With HSE06, we obtain for In4C2SSe (I-4) a calculated min. direct gap of 1.268 eV.

With PET-MAD-S 1.6 (machine-learned potential), we obtain for Ti3NbRu4 (Pmmm) a lowest Γ-point phonon frequency excluding acoustic modes (imaginary reported as negative) of 97.87 1/cm.

With r2SCAN, we obtain for Ag2SbGaO4 (P-3m1) a calculated min. direct gap of 1.298 eV.

With HSEsol, we obtain for KBaHgBi (F-43m) a calculated electronic band gap of 1.0 eV.